Simulation summary

crystal  space group  method  remark  result
Sc3PtNi2  P4/mmm  r²SCAN  -  density of states within about 0.2 eV of the Fermi level 0.581 states/eV per atom; Drude plasma energy (mean over directions) 6.508 eV; Drude plasma energy (in the basal plane) 6.575 eV; Drude plasma energy (along c) 6.371 eV; resistivity times mean free path, ρλ (mean over directions) 7.674 10⁻¹⁶ Ω m²; resistivity times mean free path, ρλ (in the basal plane) 7.462 10⁻¹⁶ Ω m²
Ba2ScO4  I4/mmm  HSEsol  -  calculated band gap 0.0 eV
monoclinic ordered ZnSe₀.₅S₀.₂₅Te₀.₂₅  Cm, monoclinic  HSE06  doubtful: it includes the strain energy of another functional's geometry  energy of mixing from Zn4S3Te and Zn4Se3Te in the Cm structure 5.384 meV/atom
tetragonal strontium ruthenium phosphide (SrRu₂P₂)  I4/mmm, tetragonal  PBEsol  -  density of states within about 0.2 eV of the Fermi level 0.326 states/eV per atom; Drude plasma energy (mean over directions) 3.853 eV; Drude plasma energy (in the basal plane) 3.865 eV; Drude plasma energy (along c) 3.828 eV; resistivity times mean free path, ρλ (mean over directions) 19.50 10⁻¹⁶ Ω m²; resistivity times mean free path, ρλ (in the basal plane) 19.44 10⁻¹⁶ Ω m²